First-principles data

pristine AlN (10-10) facet, Pt atom (bonded to 3 C, and to 2 N of the surface) of adsorbed Pt(MeCp)Me3 (with a ligand detached from its metal), areal coverage of 1.08 per square nanometer | r2SCAN on r2SCAN+rVV10 geometries (remark: partly dissociated, with a bond stretched by over 18%) | Bader charge on Pt in the ground state: 0.54 e | q_Bader(Pt) with the core hole (hole charge included): 0.51 e | extra electrons in the adsorbate's Bader volumes with the core hole relative to the ground state (overestimate of charge transfer): 0.38
Si(111) surface with each topmost Si atom bonded to one H atom, etch step (*Si)3Si• + XeF2(g) → (*Si)3SiF + XeF(g) (the dangling bond taking F from XeF2), 1.15 nm² surface cell | r2SCAN+rVV10 (remark: other bonds change too) | ZPE contribution to the overall reaction energy (reactants and products both separated): 0.00 eV
amorphous InGaZnO_x (In/Ga/Zn molar ratio 1/4/1), O atom (bonded to 2 Ga and 1 Zn at 1.82 to 2.00 Å), defect-free quenched configuration #3 | r²SCAN (remark: such values missed their lab check; a learned potential made the glass) | ¹⁷O quadrupole coupling C_Q (eQV_zz/h): 5.87 MHz | asymmetry η_Q of the quadrupole coupling tensor: 0.57
orthorhombic-phase Hf0.5Zr0.5O2 layer contacted on both sides by W(001), with oxygen added at 6.0 atoms nm⁻², O atom (bonded to 2 Hf at 2.12 to 2.23 Å and 2 Zr at 2.20 to 2.33 Å; 3.2 Å from the defect's centre; 4.0 Å into the orthorhombic Hf0.5Zr0.5O2 from the electrode's outer plane that the polarization points towards) at interstitial O (1.9 Å into the orthorhombic Hf0.5Zr0.5O2 from the electrode's outer plane that the polarization points towards) in a stack | r2SCAN ΔSCF (remark: atoms' shifts narrowly missed their lab check; one small model of the interface; the stack has a lower, rebuilt form; includes a wider rearrangement of the stack; the shift's zero is unsure by a few tenths of an eV) | oxygen 1s binding-energy shift relative to the mean line of defect-free orthorhombic Hf0.5Zr0.5O2 atoms 3 to 5.5 Å from the metal: -0.06 eV
nitrided 4H-SiC(11-20)/SiO2 stack, O atom (bonded to 2 Si at 1.64 Å with an angle of 122°; 6.2 Å from the defect's centre; 3.8 Å into the amorphous SiO2 from the interface) at interstitial H (charge +1; 0.1 Å into the amorphous SiO2 from the interface) in a stack | HSE06 ΔSCF (remark: atoms' shifts narrowly missed their lab check; one small model of the interface) | core-level shift (CLS) of O 1s from its mean binding energy inside the pristine (defect-free) amorphous SiO2: 0.47 eV
4-atom Mg cluster on Ru(0001) covered by a full monolayer of H in fcc hollow sites, energetically best mounded or standing shape | r2SCAN+rVV10 | shortest Mg-Mg distance in the cluster: 2.91 angstrom | minimum distance to surface H atoms: 2.02 angstrom | net Bader charge of the cluster: 3.06 e | total Hirshfeld spin moment of the cluster: 1.4 μ_B | cluster–support adhesion energy, E_adh (gas-phase cluster fixed in the adsorbed geometry as reference, positive for binding): 4.65 eV
Si-Si scission of SiH2(NH2)-SiH3 by HF, aqueous phase, Si-rich SiN_x cluster model, 3 extra explicit H2O, [etchant] = 1 M, associative pathway | PBE0-D3(BJ)/SMD//B3LYP-D4 (remark: this method missed its lab check; the change with temperature is unreliable; probably overstates the barrier, as another protonated group would leave first) | decadic logarithm of the Eyring–Polanyi rate per bond in s⁻¹ at 80 °C with etchant at 1 mol dm⁻³: 0.0
a-Ga2O3, reaction Ga-O + HF → Ga-F + H-O of one molecule with one Ga-O bond, one scissile bond of 1.84 Å selected for a low-lying transition state, with 4 O around the target Ga and 3 Ga around the leaving O, whose other bonds are at 94° and 118° to it | rev-vdW-DF2 on r2SCAN+rVV10 geometries (remark: not checked against measurements; a learned potential made the glass; the search is unsure in glasses with a metal) | energy of the molecular precursor state relative to the gas-phase molecule plus the empty glass: -0.30 eV